Calculated properties

When PbZrGeO5 (C2/c) is calculated with DFT (r2SCAN), the average Bader charge of Pb is 1.47 e, the average Bader charge of Zr is 2.72 e, the average Bader charge of Ge is 2.46 e and the average Bader charge of O is -1.33 e.

We ran DFT (r2SCAN) on Ga6ScY (P-6m2) and found that its average Bader charge of Y is 1.54 e, its average Bader charge of Sc is 1.49 e and its average Bader charge of Ga is -0.50 e.

We ran DFT (r2SCAN) on LaRu2CP (Cmcm) and found that its average Bader charge of La is 1.64 e, its average Bader charge of Ru is 0.04 e, its average Bader charge of C is -1.06 e and its average Bader charge of P is -0.65 e.

We ran DFT (r2SCAN) on SnGaRh2Ba (I4mm) and found that its average Bader charge of Ba is 1.28 e, its average Bader charge of Rh is -0.73 e, its average Bader charge of Ga is 0.11 e and its average Bader charge of Sn is 0.07 e.